Within SCAN, Zr2TaRuO8 (Imm2) (remark: doubtful: it includes the strain energy of another functional's geometry) is found to have an enthalpy of mixing ΔH_mix from the I41md end members ZrRuO4 and ZrTaO4 of -149.0 meV per atom.